Computed values

Calculations on trigonal InGa$_{4}$AlN$_{6}$ (P3m1, #156) with DFT (PBE) yield a V/N of 12.3 Å^3/atom.